Simulation summary

Within GGA-PBEsol, the band of the O-H stretch of weakly hydrogen-bonded OH bonded to Si (the higher in wavenumber of 2 such; one mode per cell) at the reacting site before the step In-O-H* + HfCl4 → In-O-HfCl3* + HCl (earlier: InMe3 binds at O-H and loses Me as CH4, then H2O replaces the grafted group's Me with OH, releasing CH4 (twice)) on OH-terminated α-cristobalite SiO2(101) with 4.9 single Si-OH groups per nm² (1.6 nm² per periodic cell) (remark: such values missed their lab check in r2SCAN+rVV10) is found to have an ω_harm of 3603 cm-1.